First-principles data

[r²SCAN+rVV10] Cu₃GeS₄ (space group I4̄2m, No. 121), (112) slab: surface energy = 0.8 J/m²
[DFT-r2SCAN] GaSe (space group I4/mcm, No. 140), (100) slab (remark: perhaps lowered by a distortion): surface energy = 0.2 J/m²
[DFT-r2SCAN] FeNiPtCu (space group Pmmm), (110) surface: surface energy = 2.1 J/m²
[DFT-r2SCAN] Nd₂BiO (space group P4/nmm, No. 129), (001) slab: surface energy = 0.6 J/m²
[r²SCAN+rVV10] Mg₅Zn₂Se₇ (space group P3m1, No. 156), (112̄0) slab: surface energy = 0.7 J/m²
[r²SCAN+rVV10] K₅InSe₄ (space group Pbca, No. 61), (111) slab: surface energy = 0.3 J/m²
[r²SCAN+rVV10] Na₃AgGeTe₄ (space group P4̄3n, No. 218), (111) slab (remark: perhaps lowered by a distortion): surface energy = 0.4 J/m²
[r²SCAN+rVV10] LiAgTe₆ (space group P1, No. 1), (010) slab: surface energy = 0.4 J/m²
[DFT-r2SCAN] Co4PtGa5 (space group P4/mmm), (001) surface: surface energy = 1.4 J/m²
[DFT-r2SCAN] BaZnBr₄ (space group Pnna, No. 52), (001) slab: surface energy = 0.1 J/m²
[DFT-r2SCAN] Sc₄Ru₂ZnAl (space group P4/mmm, No. 123), (101) slab: surface energy = 1.6 J/m²
[r²SCAN+rVV10] ZnAl6Si2 (space group C2/m), (111) surface: surface energy = 1.0 J/m²
[DFT-r2SCAN] SrSbO₃ (space group R3̄, No. 148), (0001) slab: surface energy = 0.2 J/m²
[r²SCAN+rVV10] Sn₂Ge₂SeS₃ (space group Pm, No. 6), (100) slab: surface energy = 0.3 J/m²
[DFT-r2SCAN] V₂W (space group Fd3̄m, No. 227), (211) slab: surface energy = 3.4 J/m²
[DFT-r2SCAN] NaBaAg (space group Cmcm, No. 63), (150) slab: surface energy = 0.4 J/m²
[DFT-r2SCAN] CdAlGe3Si3AsS (space group R3m), (10-17) surface (remark: may be polar): surface energy = 1.1 J/m²
[DFT-r2SCAN] Ba4NiP2 (space group I-42d), (211) surface, no spin (remark: perhaps lowered by a distortion): surface energy = 0.5 J/m²
[DFT-r2SCAN] Sc₃TiN₄ (space group Cmmm, No. 65), (201) slab: surface energy = 1.4 J/m²
[r²SCAN+rVV10] Ba₃GeO (space group Pm3̄m, No. 221), (110) slab: surface energy = 0.5 J/m²
[DFT-r2SCAN] Lu₃O₄F (space group C2/c, No. 15), (112̄) slab (remark: perhaps lowered by a distortion): surface energy = 0.8 J/m²
[DFT-r2SCAN] MnFeSi₂ (space group P2₁, No. 4), (101̄) slab: surface energy = 1.9 J/m²
[r²SCAN+rVV10] KAl3SnP4 (space group P63mc), (11-22) surface (remark: may be polar): surface energy = 1.1 J/m²
[r²SCAN+rVV10] CuPt₂O₃ (space group Cccm, No. 66), (110) slab: surface energy = 1.9 J/m²
[r²SCAN+rVV10] Ba₂HfTe₂Se₂ (space group Pbam, No. 55), (101) slab: surface energy = 0.5 J/m²
[DFT-PBEsol] Mo₄N₃H (space group P6₃/mmc, No. 194), (101̄7) slab: surface energy = 2.5 J/m²
[DFT-r2SCAN] Sr₂₁La₆O₂₆ (space group Fm3̄m, No. 225), (100) slab: surface energy = 0.5 J/m²
[DFT-r2SCAN] AlSi2C2N (space group P63mc), (11-20) surface: surface energy = 2.8 J/m²
[DFT-r2SCAN] ZrSi₂ (space group P4₂/nmc, No. 137), (110) slab: surface energy = 1.7 J/m²
[DFT-PBEsol] NaV₂Te₄ (space group C2/m, No. 12), (100) slab: surface energy = 0.2 J/m²
[DFT (LDA)] Pd₃Zn (space group P4/mmm, No. 123), (110) slab: surface energy = 2.0 J/m²
[DFT-r2SCAN] ordered PbSe₀.₂S₀.₈ (space group I4/m, No. 87), (112) slab: surface energy = 0.3 J/m²